Relaxed structures from a DFT study of H2 adsorbed on Mo(321) precovered with 1.8 PhEt per nm²

They can include metastable forms and reference structures, such as a clean host or a free molecule. Learned potentials proposed many of the starting structures, and made any amorphous part.

A slab (C24H32Mo99), relaxed in rev-vdW-DF2 with the first 45 atoms held:
155
Lattice="13.6343 0 0 -5.9991 12.2436 0 0 0 27.5" pbc="T T F"
Mo 0 0 6
Mo 2.363 1.36 6
Mo 4.727 2.721 6
Mo 7.09 4.081 6
Mo 9.453 5.442 6
Mo -1.818 6.802 6
Mo 0.545 8.162 6
Mo 2.909 9.523 6
Mo 5.272 10.883 6
Mo 9.271 0.291 6.841
Mo 11.635 1.652 6.841
Mo 0.364 3.012 6.841
Mo 2.727 4.373 6.841
Mo 5.09 5.733 6.841
Mo 7.453 7.093 6.841
Mo -3.818 8.454 6.841
Mo -1.454 9.814 6.841
Mo 0.909 11.175 6.841
Mo 4.908 0.583 7.683
Mo 7.272 1.943 7.683
Mo 9.635 3.304 7.683
Mo -1.636 4.664 7.683
Mo 0.727 6.025 7.683
Mo 3.09 7.385 7.683
Mo 5.454 8.745 7.683
Mo 7.817 10.106 7.683
Mo -3.454 11.466 7.683
Mo 0.545 0.875 8.525
Mo 2.909 2.235 8.525
Mo 5.272 3.595 8.525
Mo 7.635 4.956 8.525
Mo 9.998 6.316 8.525
Mo -1.272 7.677 8.525
Mo 1.091 9.037 8.525
Mo 3.454 10.397 8.525
Mo 5.817 11.758 8.525
Mo 9.817 1.166 9.366
Mo 12.18 2.526 9.366
Mo 0.909 3.887 9.366
Mo 3.272 5.247 9.366
Mo 5.636 6.608 9.366
Mo 7.999 7.968 9.366
Mo -3.272 9.328 9.366
Mo -0.909 10.689 9.366
Mo 1.454 12.049 9.366
Mo 3.089 0.114 10.213
Mo 5.455 1.476 10.205
Mo 7.817 2.836 10.226
Mo 10.182 4.194 10.219
Mo -1.088 5.557 10.213
Mo 1.268 6.914 10.229
Mo 3.635 8.277 10.215
Mo 6.001 9.636 10.21
Mo -5.275 10.996 10.222
Mo 12.383 0.411 11.04
Mo 1.104 1.773 11.04
Mo 5.839 4.495 11.033
Mo 8.194 5.855 11.045
Mo -0.712 8.577 11.047
Mo 1.656 9.934 11.037
Mo 3.467 3.136 11.089
Mo -3.081 7.203 11.061
Mo 4.017 11.293 11.089
Mo 8.006 0.699 11.926
Mo 10.375 2.052 11.877
Mo -0.888 3.41 11.868
Mo 1.467 4.788 11.917
Mo 3.83 6.142 11.879
Mo 6.203 7.495 11.87
Mo 8.563 8.875 11.924
Mo -2.718 10.226 11.874
Mo -0.341 11.571 11.869
Mo 3.631 0.985 12.762
Mo 6.018 2.386 12.761
Mo 8.416 3.679 12.76
Mo 10.722 5.058 12.754
Mo -0.519 6.47 12.778
Mo 1.878 7.771 12.767
Mo 4.192 9.147 12.777
Mo 6.574 10.543 12.773
Mo -4.678 11.857 12.76
Mo 12.905 1.335 13.541
Mo 3.991 4.006 13.464
Mo 6.351 5.407 13.519
Mo -2.554 8.071 13.499
Mo -0.157 9.533 13.526
Mo 4.541 12.163 13.467
Mo 1.61 2.572 13.637
Mo 8.7 6.64 13.634
Mo 2.176 10.733 13.638
Mo 6.096 0.347 14.239
Mo -0.427 4.408 14.236
Mo 8.612 1.506 14.253
Mo 10.956 2.851 14.322
Mo 2.079 5.593 14.256
Mo 4.416 6.941 14.333
Mo 6.695 8.458 14.257
Mo -4.485 9.706 14.262
Mo -2.155 11.016 14.311
H -1.706 7.204 14.975
H -2.373 7.675 15.336
C 0.482 1.609 15.621
C 7.526 5.537 15.625
C 1.033 9.795 15.615
H 0.764 0.575 15.849
H 7.759 4.482 15.797
C 8.613 6.47 15.843
C -0.416 10.086 15.834
C 12.672 1.92 15.851
C 1.538 2.592 15.864
C 6.118 5.932 15.852
H 1.331 8.768 15.855
C 2.066 10.8 15.863
C 1.092 3.987 16.046
C 1.596 12.189 16.047
C 8.268 7.867 16.073
H 3.151 1.212 16.162
C -1.3 3.311 16.23
H 9.577 6.091 16.192
C 5.848 7.344 16.223
H 3.687 9.445 16.237
C -0.775 11.462 16.233
H -0.96 9.28 16.338
H 8.366 0.657 16.429
H 12.13 1.126 16.378
C -0.258 4.282 16.443
H 1.876 4.689 16.419
H 5.516 5.166 16.352
H 9.092 8.525 16.416
C 6.241 0.211 16.451
H 3.584 2.891 16.458
C 6.944 8.273 16.452
H 4.079 11.141 16.516
C 2.779 2.147 16.614
C 3.286 10.382 16.659
H 11.392 3.482 16.778
H 4.936 7.542 16.81
H -1.721 11.604 16.781
H 5.983 1.166 16.917
H -0.491 5.239 16.918
H 5.813 9.998 17.075
H 7.557 10.233 17.063
C 6.766 9.504 17.313
C 2.516 1.955 18.114
C 2.97 10.216 18.152
H 1.746 1.185 18.281
H 2.208 9.435 18.305
H 3.431 1.639 18.639
H 2.163 2.887 18.58
H 2.579 11.152 18.581
H 3.867 9.932 18.722
C 6.827 9.163 18.809
H 6.036 8.449 19.084
H 7.794 8.707 19.068
H 6.697 10.067 19.422

A slab (C24H32Mo99), relaxed in rev-vdW-DF2 with the first 45 atoms held:
155
Lattice="13.6343 0 0 -5.9991 12.2436 0 0 0 27.5" pbc="T T F"
Mo 0 0 6
Mo 2.363 1.36 6
Mo 4.727 2.721 6
Mo 7.09 4.081 6
Mo 9.453 5.442 6
Mo -1.818 6.802 6
Mo 0.545 8.162 6
Mo 2.909 9.523 6
Mo 5.272 10.883 6
Mo 9.271 0.291 6.841
Mo 11.635 1.652 6.841
Mo 0.364 3.012 6.841
Mo 2.727 4.373 6.841
Mo 5.09 5.733 6.841
Mo 7.453 7.093 6.841
Mo -3.818 8.454 6.841
Mo -1.454 9.814 6.841
Mo 0.909 11.175 6.841
Mo 4.908 0.583 7.683
Mo 7.272 1.943 7.683
Mo 9.635 3.304 7.683
Mo -1.636 4.664 7.683
Mo 0.727 6.025 7.683
Mo 3.09 7.385 7.683
Mo 5.454 8.745 7.683
Mo 7.817 10.106 7.683
Mo -3.454 11.466 7.683
Mo 0.545 0.875 8.525
Mo 2.909 2.235 8.525
Mo 5.272 3.595 8.525
Mo 7.635 4.956 8.525
Mo 9.998 6.316 8.525
Mo -1.272 7.677 8.525
Mo 1.091 9.037 8.525
Mo 3.454 10.397 8.525
Mo 5.817 11.758 8.525
Mo 9.817 1.166 9.366
Mo 12.18 2.526 9.366
Mo 0.909 3.887 9.366
Mo 3.272 5.247 9.366
Mo 5.636 6.608 9.366
Mo 7.999 7.968 9.366
Mo -3.272 9.328 9.366
Mo -0.909 10.689 9.366
Mo 1.454 12.049 9.366
Mo 3.089 0.113 10.213
Mo 5.456 1.472 10.208
Mo 7.817 2.834 10.223
Mo 10.18 4.193 10.213
Mo -1.089 5.558 10.204
Mo 1.272 6.917 10.224
Mo 3.638 8.276 10.218
Mo 6.001 9.639 10.217
Mo -5.279 10.996 10.23
Mo 1.11 1.771 11.035
Mo 5.841 4.491 11.033
Mo 8.197 5.854 11.04
Mo -0.703 8.578 11.035
Mo 1.654 9.936 11.046
Mo 12.376 0.414 11.051
Mo 3.475 3.133 11.082
Mo -3.075 7.217 11.086
Mo 4.009 11.286 11.063
Mo 8.017 0.707 11.93
Mo 10.375 2.064 11.877
Mo -0.886 3.41 11.869
Mo 1.461 4.782 11.923
Mo 3.832 6.136 11.871
Mo 6.2 7.494 11.869
Mo 8.553 8.867 11.922
Mo -2.719 10.22 11.875
Mo -0.342 11.574 11.87
Mo 3.64 0.985 12.769
Mo 6.024 2.381 12.765
Mo 8.411 3.686 12.759
Mo 10.729 5.063 12.763
Mo -0.526 6.468 12.765
Mo 1.872 7.76 12.762
Mo 4.178 9.142 12.766
Mo 6.563 10.546 12.788
Mo -4.676 11.847 12.764
Mo 12.941 1.378 13.537
Mo 3.995 4.007 13.459
Mo 6.362 5.412 13.525
Mo -2.559 8.089 13.457
Mo -0.188 9.494 13.529
Mo 4.534 12.162 13.507
Mo 1.64 2.575 13.611
Mo 8.707 6.642 13.619
Mo 2.156 10.72 13.637
Mo 6.125 0.319 14.248
Mo -0.437 4.439 14.245
Mo 8.595 1.544 14.266
Mo 10.938 2.865 14.315
Mo 2.068 5.598 14.25
Mo 4.41 6.94 14.322
Mo 6.668 8.471 14.254
Mo -4.479 9.676 14.261
Mo -2.144 11.015 14.32
H 5.413 11.294 14.943
H 4.748 11.772 15.334
C 0.511 1.712 15.645
C 7.56 5.64 15.634
C 0.974 9.719 15.648
C -0.942 1.979 15.842
H 7.856 4.606 15.834
C 6.124 5.952 15.839
C -0.458 10.051 15.849
H 0.845 0.703 15.893
C 1.491 2.761 15.853
C 8.577 6.647 15.853
H 1.254 8.681 15.851
C 2.008 10.709 15.869
C 1.019 4.132 16.097
C 8.159 8.026 16.117
C 1.606 12.094 16.12
C -1.326 3.359 16.226
H 9.561 6.325 16.211
C 5.782 7.348 16.211
H 2.981 10.371 16.237
H 7.571 11.045 16.245
C -0.784 11.454 16.209
H 2.471 2.475 16.253
H 5.565 5.158 16.347
H 12.157 1.172 16.356
H -1.028 9.267 16.359
C 6.255 0.186 16.469
H 8.397 0.536 16.487
C -0.345 4.386 16.477
H 1.778 4.851 16.484
C 6.808 8.334 16.49
H 8.957 8.705 16.482
H 11.339 3.494 16.74
H -1.735 11.633 16.745
H 4.834 7.504 16.761
H 4.953 1.836 16.918
H -1.751 5.944 16.936
H -0.068 6.47 16.905
H 6.671 2.229 16.983
H 5.429 9.882 17.015
C 5.935 1.447 17.24
C -0.727 5.644 17.222
C 6.433 9.541 17.325
C 7.409 10.712 17.287
H 8.387 10.453 17.721
H 7.014 11.566 17.858
H 6.325 9.197 18.373
C -0.638 5.452 18.743
C 5.934 1.204 18.756
H 5.182 0.45 19.034
H 0.385 5.181 19.045
H 6.916 0.841 19.096
H -1.312 4.65 19.08
H 5.703 2.131 19.3
H -0.916 6.377 19.27

A slab (C24H32Mo99), relaxed in rev-vdW-DF2 with the first 45 atoms held:
155
Lattice="13.6343 0 0 -5.9991 12.2436 0 0 0 27.5" pbc="T T F"
Mo 0 0 6
Mo 2.363 1.36 6
Mo 4.727 2.721 6
Mo 7.09 4.081 6
Mo 9.453 5.442 6
Mo -1.818 6.802 6
Mo 0.545 8.162 6
Mo 2.909 9.523 6
Mo 5.272 10.883 6
Mo 9.271 0.291 6.841
Mo 11.635 1.652 6.841
Mo 0.364 3.012 6.841
Mo 2.727 4.373 6.841
Mo 5.09 5.733 6.841
Mo 7.453 7.093 6.841
Mo -3.818 8.454 6.841
Mo -1.454 9.814 6.841
Mo 0.909 11.175 6.841
Mo 4.908 0.583 7.683
Mo 7.272 1.943 7.683
Mo 9.635 3.304 7.683
Mo -1.636 4.664 7.683
Mo 0.727 6.025 7.683
Mo 3.09 7.385 7.683
Mo 5.454 8.745 7.683
Mo 7.817 10.106 7.683
Mo -3.454 11.466 7.683
Mo 0.545 0.875 8.525
Mo 2.909 2.235 8.525
Mo 5.272 3.595 8.525
Mo 7.635 4.956 8.525
Mo 9.998 6.316 8.525
Mo -1.272 7.677 8.525
Mo 1.091 9.037 8.525
Mo 3.454 10.397 8.525
Mo 5.817 11.758 8.525
Mo 9.817 1.166 9.366
Mo 12.18 2.526 9.366
Mo 0.909 3.887 9.366
Mo 3.272 5.247 9.366
Mo 5.636 6.608 9.366
Mo 7.999 7.968 9.366
Mo -3.272 9.328 9.366
Mo -0.909 10.689 9.366
Mo 1.454 12.049 9.366
Mo 3.09 0.117 10.213
Mo 5.456 1.48 10.208
Mo 7.817 2.843 10.223
Mo 10.186 4.192 10.214
Mo -1.089 5.56 10.211
Mo 1.268 6.911 10.226
Mo 3.629 8.28 10.213
Mo 5.999 9.63 10.218
Mo -5.275 10.996 10.224
Mo 12.384 0.407 11.038
Mo 1.103 1.772 11.04
Mo -3.073 7.211 11.04
Mo -0.715 8.577 11.045
Mo 1.654 9.934 11.036
Mo 3.468 3.137 11.092
Mo 5.843 4.508 11.061
Mo 8.194 5.864 11.081
Mo 4.013 11.294 11.089
Mo 8.006 0.701 11.923
Mo 10.372 2.047 11.876
Mo -0.891 3.409 11.866
Mo 1.459 4.787 11.91
Mo 3.846 6.137 11.889
Mo 6.187 7.516 11.873
Mo 8.552 8.884 11.917
Mo -2.717 10.219 11.871
Mo -0.343 11.57 11.868
Mo 10.732 5.044 12.743
Mo 3.633 0.977 12.766
Mo 6.011 2.368 12.763
Mo 8.41 3.672 12.755
Mo -0.527 6.471 12.775
Mo 1.857 7.78 12.752
Mo 4.186 9.166 12.772
Mo 6.562 10.524 12.783
Mo -4.682 11.855 12.754
Mo 12.9 1.33 13.543
Mo 3.978 3.977 13.454
Mo 8.727 6.698 13.524
Mo -2.573 8.066 13.506
Mo -0.156 9.533 13.524
Mo 4.541 12.166 13.46
Mo 1.599 2.57 13.634
Mo 6.366 5.349 13.599
Mo 2.169 10.733 13.648
Mo 6.109 0.331 14.245
Mo -0.431 4.405 14.239
Mo 2.033 5.604 14.242
Mo -4.499 9.748 14.24
Mo 8.61 1.513 14.252
Mo 10.953 2.844 14.324
Mo 4.317 6.986 14.277
Mo 6.702 8.359 14.285
Mo -2.158 11.014 14.311
H -1.695 7.261 14.99
H -2.405 7.676 15.35
C 0.482 1.604 15.622
C 7.993 5.704 15.61
C 1.044 9.766 15.625
H 8.903 5.095 15.657
H 0.766 0.571 15.849
C 12.67 1.912 15.85
C 6.745 5.005 15.808
H 1.338 8.733 15.845
C -0.402 10.059 15.838
C 1.535 2.589 15.863
C 2.086 10.763 15.87
H 6.75 3.935 16.023
C 5.566 5.777 16.023
C 8.09 7.114 15.972
C 1.086 3.982 16.053
C 1.619 12.152 16.055
H 3.149 1.208 16.156
C -1.305 3.302 16.231
H 3.711 9.404 16.193
C -0.761 11.437 16.232
C 5.638 7.227 16.253
H 9.071 7.491 16.28
H -0.951 9.254 16.339
H 8.389 0.62 16.432
H 12.131 1.116 16.376
H 3.588 2.885 16.444
C -0.264 4.274 16.448
H 1.865 4.688 16.425
H 4.681 5.243 16.384
C 6.943 7.859 16.418
C 6.263 0.18 16.454
H 4.127 11.089 16.468
C 2.781 2.144 16.608
C 3.329 10.339 16.633
H 11.388 3.47 16.78
H 4.823 7.673 16.84
H -1.703 11.581 16.786
H 6.012 1.131 16.932
H -0.5 5.229 16.925
H 8.044 9.56 17.121
H 6.289 9.749 17.213
C 7.107 9.024 17.368
C 2.529 1.959 18.11
C 3.063 10.167 18.135
H 1.758 1.192 18.285
H 2.3 9.394 18.312
H 3.447 1.644 18.63
H 2.179 2.894 18.575
H 2.699 11.104 18.585
H 3.981 9.87 18.667
C 7.142 8.58 18.838
H 7.981 7.89 19.017
H 6.213 8.058 19.113
H 7.258 9.445 19.508

A slab (C24H32Mo99), relaxed in rev-vdW-DF2 with the first 45 atoms held:
155
Lattice="13.6343 0 0 -5.9991 12.2436 0 0 0 27.5" pbc="T T F"
Mo 0 0 6
Mo 2.363 1.36 6
Mo 4.727 2.721 6
Mo 7.09 4.081 6
Mo 9.453 5.442 6
Mo -1.818 6.802 6
Mo 0.545 8.162 6
Mo 2.909 9.523 6
Mo 5.272 10.883 6
Mo 9.271 0.291 6.841
Mo 11.635 1.652 6.841
Mo 0.364 3.012 6.841
Mo 2.727 4.373 6.841
Mo 5.09 5.733 6.841
Mo 7.453 7.093 6.841
Mo -3.818 8.454 6.841
Mo -1.454 9.814 6.841
Mo 0.909 11.175 6.841
Mo 4.908 0.583 7.683
Mo 7.272 1.943 7.683
Mo 9.635 3.304 7.683
Mo -1.636 4.664 7.683
Mo 0.727 6.025 7.683
Mo 3.09 7.385 7.683
Mo 5.454 8.745 7.683
Mo 7.817 10.106 7.683
Mo -3.454 11.466 7.683
Mo 0.545 0.875 8.525
Mo 2.909 2.235 8.525
Mo 5.272 3.595 8.525
Mo 7.635 4.956 8.525
Mo 9.998 6.316 8.525
Mo -1.272 7.677 8.525
Mo 1.091 9.037 8.525
Mo 3.454 10.397 8.525
Mo 5.817 11.758 8.525
Mo 9.817 1.166 9.366
Mo 12.18 2.526 9.366
Mo 0.909 3.887 9.366
Mo 3.272 5.247 9.366
Mo 5.636 6.608 9.366
Mo 7.999 7.968 9.366
Mo -3.272 9.328 9.366
Mo -0.909 10.689 9.366
Mo 1.454 12.049 9.366
Mo 3.089 0.113 10.211
Mo 5.455 1.476 10.204
Mo 7.817 2.836 10.226
Mo 10.182 4.193 10.219
Mo -1.087 5.557 10.214
Mo 1.267 6.914 10.231
Mo 3.634 8.277 10.216
Mo 6 9.636 10.21
Mo -5.276 10.997 10.22
Mo 12.384 0.41 11.039
Mo 1.106 1.772 11.04
Mo 5.839 4.496 11.032
Mo 8.195 5.856 11.046
Mo -0.712 8.576 11.047
Mo 1.656 9.934 11.038
Mo 3.47 3.137 11.085
Mo -3.081 7.202 11.059
Mo 4.016 11.293 11.089
Mo 8.006 0.699 11.928
Mo 10.376 2.052 11.877
Mo -0.889 3.411 11.868
Mo 1.467 4.785 11.919
Mo 3.83 6.143 11.876
Mo 6.202 7.496 11.87
Mo 8.562 8.875 11.923
Mo -2.72 10.228 11.873
Mo -0.342 11.571 11.87
Mo 3.632 0.984 12.763
Mo 6.018 2.387 12.76
Mo 8.416 3.679 12.76
Mo 10.725 5.056 12.753
Mo -0.523 6.465 12.786
Mo 1.877 7.765 12.769
Mo 4.191 9.147 12.779
Mo 6.573 10.543 12.773
Mo -4.68 11.854 12.758
Mo 12.909 1.335 13.542
Mo 3.99 4.007 13.461
Mo 6.352 5.408 13.515
Mo -2.559 8.073 13.496
Mo -0.16 9.536 13.525
Mo 4.54 12.163 13.467
Mo 1.617 2.565 13.614
Mo 8.702 6.642 13.634
Mo 2.172 10.73 13.642
Mo 6.096 0.35 14.241
Mo -0.421 4.409 14.246
Mo 8.612 1.505 14.253
Mo 10.956 2.851 14.319
Mo 2.079 5.588 14.259
Mo 4.417 6.941 14.333
Mo 6.696 8.455 14.259
Mo -4.489 9.71 14.262
Mo -2.162 11.023 14.312
H -1.646 7.192 14.894
H -2.334 7.649 15.3
C 0.482 1.637 15.647
C 7.524 5.525 15.624
C 1.015 9.795 15.62
H 7.756 4.47 15.792
C 6.117 5.92 15.849
C 8.61 6.458 15.843
C -0.432 10.098 15.834
H 0.789 0.611 15.869
C 12.671 1.932 15.854
C 1.486 2.66 15.854
H 1.304 8.766 15.862
C 2.056 10.791 15.867
C 1.047 4.041 16.096
C 8.269 7.853 16.078
C 1.597 12.183 16.052
H 2.468 2.354 16.23
C -1.317 3.324 16.228
H 9.577 6.078 16.185
C 5.848 7.333 16.22
H 3.669 9.424 16.234
C -0.784 11.479 16.227
H 5.511 5.154 16.343
H -0.985 9.295 16.337
H 8.372 0.645 16.433
H 12.129 1.135 16.377
H 9.094 8.509 16.42
C 6.243 0.217 16.451
C -0.31 4.327 16.478
H 1.824 4.743 16.477
C 6.944 8.26 16.453
H 4.072 11.115 16.52
C 3.274 10.361 16.661
H 11.357 3.48 16.753
H 4.935 7.531 16.809
H -1.735 11.639 16.761
H 5.993 1.175 16.915
H 0.005 6.403 16.934
H -1.685 5.89 17.008
H 5.809 9.977 17.093
H 7.553 10.217 17.08
C -0.655 5.577 17.254
C 6.764 9.484 17.324
C 2.959 10.189 18.153
H 2.192 9.413 18.302
H 2.575 11.125 18.589
H 3.856 9.895 18.72
C -0.527 5.361 18.769
C 6.828 9.129 18.817
H 0.5 5.075 19.038
H -1.2 4.561 19.111
H 6.041 8.408 19.085
H 7.798 8.675 19.07
H -0.782 6.281 19.316
H 6.696 10.026 19.44

A slab (C24H32Mo99), relaxed in rev-vdW-DF2 with the first 45 atoms held:
155
Lattice="13.6343 0 0 -5.9991 12.2436 0 0 0 27.5" pbc="T T F"
Mo 0 0 6
Mo 2.363 1.36 6
Mo 4.727 2.721 6
Mo 7.09 4.081 6
Mo 9.453 5.442 6
Mo -1.818 6.802 6
Mo 0.545 8.162 6
Mo 2.909 9.523 6
Mo 5.272 10.883 6
Mo 9.271 0.291 6.841
Mo 11.635 1.652 6.841
Mo 0.364 3.012 6.841
Mo 2.727 4.373 6.841
Mo 5.09 5.733 6.841
Mo 7.453 7.093 6.841
Mo -3.818 8.454 6.841
Mo -1.454 9.814 6.841
Mo 0.909 11.175 6.841
Mo 4.908 0.583 7.683
Mo 7.272 1.943 7.683
Mo 9.635 3.304 7.683
Mo -1.636 4.664 7.683
Mo 0.727 6.025 7.683
Mo 3.09 7.385 7.683
Mo 5.454 8.745 7.683
Mo 7.817 10.106 7.683
Mo -3.454 11.466 7.683
Mo 0.545 0.875 8.525
Mo 2.909 2.235 8.525
Mo 5.272 3.595 8.525
Mo 7.635 4.956 8.525
Mo 9.998 6.316 8.525
Mo -1.272 7.677 8.525
Mo 1.091 9.037 8.525
Mo 3.454 10.397 8.525
Mo 5.817 11.758 8.525
Mo 9.817 1.166 9.366
Mo 12.18 2.526 9.366
Mo 0.909 3.887 9.366
Mo 3.272 5.247 9.366
Mo 5.636 6.608 9.366
Mo 7.999 7.968 9.366
Mo -3.272 9.328 9.366
Mo -0.909 10.689 9.366
Mo 1.454 12.049 9.366
Mo 3.091 0.114 10.213
Mo 5.455 1.476 10.21
Mo 7.815 2.834 10.225
Mo 10.18 4.194 10.213
Mo -1.089 5.555 10.207
Mo 1.273 6.915 10.225
Mo 3.636 8.276 10.213
Mo 6 9.638 10.206
Mo -5.274 10.998 10.223
Mo 12.386 0.414 11.039
Mo 1.109 1.773 11.04
Mo 5.841 4.494 11.043
Mo 8.197 5.854 11.038
Mo -0.703 8.574 11.034
Mo 1.652 9.937 11.038
Mo 3.473 3.134 11.087
Mo -3.071 7.216 11.083
Mo 4.016 11.298 11.086
Mo 8 0.705 11.928
Mo 10.372 2.057 11.878
Mo -0.889 3.41 11.871
Mo 1.461 4.782 11.925
Mo 3.833 6.138 11.877
Mo 6.201 7.492 11.869
Mo 8.549 8.866 11.921
Mo -2.714 10.219 11.871
Mo -0.344 11.575 11.872
Mo 3.636 0.984 12.773
Mo 6.016 2.388 12.776
Mo 8.411 3.681 12.762
Mo 10.722 5.067 12.767
Mo -0.527 6.468 12.767
Mo 1.87 7.757 12.76
Mo 4.178 9.149 12.762
Mo 6.562 10.556 12.768
Mo -4.672 11.842 12.762
Mo 12.914 1.341 13.54
Mo 3.993 4.008 13.465
Mo 6.375 5.429 13.548
Mo -2.555 8.092 13.459
Mo -0.177 9.497 13.525
Mo 4.53 12.174 13.461
Mo 1.621 2.559 13.621
Mo 8.715 6.65 13.61
Mo 2.164 10.72 13.622
Mo -0.436 4.422 14.243
Mo 6.65 8.519 14.241
Mo 6.109 0.321 14.256
Mo 8.605 1.515 14.259
Mo 10.947 2.851 14.319
Mo 2.069 5.589 14.253
Mo 4.406 6.935 14.319
Mo -4.479 9.679 14.252
Mo -2.14 11.016 14.322
C 0.474 1.649 15.647
C 7.586 5.788 15.647
C 1.02 9.732 15.634
H 1.321 8.701 15.839
C -0.42 10.036 15.838
H 0.783 0.625 15.876
C 12.662 1.94 15.851
C 1.474 2.677 15.86
H 7.917 4.778 15.897
C 6.133 6.059 15.853
C 8.57 6.834 15.852
C 2.029 10.748 15.854
C 1.029 4.056 16.1
C 8.105 8.208 16.095
C 1.601 12.125 16.118
H 2.452 2.373 16.249
H 6.876 2.932 16.203
C -1.333 3.332 16.219
H 9.549 6.544 16.249
C 5.758 7.446 16.225
H 3.012 10.432 16.222
C -0.77 11.428 16.212
H -0.975 9.237 16.343
H 12.121 1.142 16.375
H 5.605 5.258 16.383
C 6.247 0.178 16.491
H 8.392 0.565 16.484
C -0.33 4.341 16.471
H 1.802 4.762 16.48
C 6.743 8.469 16.475
H 8.869 8.922 16.48
H 11.337 3.487 16.739
H 4.788 7.589 16.737
H -1.718 11.578 16.759
H -1.704 5.929 16.918
H -0.009 6.416 16.916
H 5.339 10.028 16.929
H 7.021 10.556 16.887
H 4.838 1.689 17.031
C 6.791 2.584 17.249
C -0.692 5.604 17.218
C 6.364 9.732 17.212
C 5.858 1.382 17.325
H 7.801 2.354 17.623
H -4.11 11.474 17.746
H 6.402 3.416 17.855
H 5.786 1.044 18.378
H -4.194 11.669 18.469
C -0.632 5.403 18.739
C 6.46 9.552 18.735
H 7.484 9.282 19.034
H -1.328 4.614 19.061
H 0.38 5.108 19.056
H 5.787 8.753 19.081
H -0.899 6.331 19.267
H 6.185 10.481 19.256

A slab (C24H32Mo99), relaxed in rev-vdW-DF2 with the first 45 atoms held:
155
Lattice="13.6343 0 0 -5.9991 12.2436 0 0 0 27.5" pbc="T T F"
Mo 0 0 6
Mo 2.363 1.36 6
Mo 4.727 2.721 6
Mo 7.09 4.081 6
Mo 9.453 5.442 6
Mo -1.818 6.802 6
Mo 0.545 8.162 6
Mo 2.909 9.523 6
Mo 5.272 10.883 6
Mo 9.271 0.291 6.841
Mo 11.635 1.652 6.841
Mo 0.364 3.012 6.841
Mo 2.727 4.373 6.841
Mo 5.09 5.733 6.841
Mo 7.453 7.093 6.841
Mo -3.818 8.454 6.841
Mo -1.454 9.814 6.841
Mo 0.909 11.175 6.841
Mo 4.908 0.583 7.683
Mo 7.272 1.943 7.683
Mo 9.635 3.304 7.683
Mo -1.636 4.664 7.683
Mo 0.727 6.025 7.683
Mo 3.09 7.385 7.683
Mo 5.454 8.745 7.683
Mo 7.817 10.106 7.683
Mo -3.454 11.466 7.683
Mo 0.545 0.875 8.525
Mo 2.909 2.235 8.525
Mo 5.272 3.595 8.525
Mo 7.635 4.956 8.525
Mo 9.998 6.316 8.525
Mo -1.272 7.677 8.525
Mo 1.091 9.037 8.525
Mo 3.454 10.397 8.525
Mo 5.817 11.758 8.525
Mo 9.817 1.166 9.366
Mo 12.18 2.526 9.366
Mo 0.909 3.887 9.366
Mo 3.272 5.247 9.366
Mo 5.636 6.608 9.366
Mo 7.999 7.968 9.366
Mo -3.272 9.328 9.366
Mo -0.909 10.689 9.366
Mo 1.454 12.049 9.366
Mo 3.091 0.113 10.213
Mo 5.454 1.474 10.208
Mo 7.815 2.834 10.224
Mo 10.18 4.194 10.213
Mo -1.091 5.556 10.208
Mo 1.271 6.915 10.224
Mo 3.636 8.275 10.213
Mo 5.999 9.637 10.208
Mo -5.274 10.996 10.224
Mo 12.383 0.413 11.039
Mo 1.107 1.773 11.038
Mo 5.838 4.494 11.039
Mo 8.197 5.855 11.038
Mo -0.706 8.576 11.039
Mo 1.652 9.936 11.038
Mo 3.469 3.133 11.088
Mo -3.076 7.214 11.088
Mo 4.014 11.295 11.088
Mo 8.004 0.706 11.92
Mo 10.373 2.055 11.877
Mo -0.887 3.41 11.872
Mo 1.459 4.787 11.921
Mo 3.828 6.136 11.877
Mo 6.203 7.491 11.872
Mo 8.55 8.869 11.921
Mo -2.716 10.217 11.877
Mo -0.342 11.572 11.872
Mo 3.632 0.983 12.767
Mo 6.022 2.388 12.766
Mo 8.417 3.686 12.76
Mo 10.722 5.064 12.767
Mo -0.522 6.469 12.767
Mo 1.873 7.767 12.761
Mo 4.178 9.145 12.767
Mo 6.568 10.55 12.766
Mo -4.671 11.848 12.761
Mo 12.913 1.338 13.532
Mo 3.991 3.999 13.464
Mo 6.369 5.419 13.532
Mo -2.554 8.08 13.464
Mo -0.175 9.5 13.533
Mo 4.536 12.161 13.463
Mo 1.615 2.568 13.635
Mo 8.705 6.649 13.635
Mo 2.161 10.731 13.635
Mo 6.106 0.335 14.245
Mo -0.438 4.415 14.246
Mo 6.652 8.496 14.245
Mo 8.614 1.513 14.253
Mo 10.95 2.845 14.322
Mo 2.069 5.593 14.254
Mo 4.406 6.926 14.322
Mo -4.475 9.675 14.254
Mo -2.138 11.007 14.322
C 0.498 1.585 15.618
C 7.589 5.665 15.618
C 1.045 9.748 15.619
H 0.788 0.552 15.838
C 12.688 1.884 15.844
H 7.878 4.631 15.837
C 6.145 5.966 15.845
H 1.334 8.715 15.839
C -0.4 10.049 15.844
C 1.544 2.577 15.861
C 8.637 6.656 15.861
C 2.091 10.74 15.86
C 1.085 3.969 16.043
C 8.178 8.048 16.041
C 1.633 12.132 16.041
H 3.167 1.211 16.169
C -1.296 3.266 16.237
H 10.257 5.288 16.174
C 5.796 7.348 16.237
H 3.712 9.372 16.171
C -0.749 11.431 16.236
C 6.282 0.169 16.45
H 8.411 0.594 16.414
H 12.143 1.08 16.352
H 1.864 4.675 16.417
H 5.6 5.162 16.353
H 8.957 8.754 16.415
H -0.945 9.245 16.353
H 4.138 11.056 16.448
H 3.588 2.893 16.457
C -0.265 4.248 16.452
H -2.955 6.972 16.46
C 6.829 8.329 16.45
C 2.789 2.144 16.616
C 9.879 6.224 16.619
C 3.337 10.309 16.614
H 11.401 3.415 16.798
H 4.86 7.498 16.799
H -1.685 11.581 16.798
H 6.041 1.123 16.927
H -0.507 5.201 16.929
H 6.588 9.283 16.927
C 2.524 1.959 18.116
C 9.61 6.041 18.119
C 3.078 10.134 18.116
H 1.758 1.187 18.286
H 8.847 5.266 18.289
H 2.307 9.369 18.294
H 3.441 1.651 18.644
H 2.165 2.892 18.577
H 9.245 6.974 18.576
H 3.995 9.823 18.642
H 2.729 11.073 18.574
H 10.526 5.74 18.651
H 10.675 3.12 20.29
H 10.096 2.88 20.702
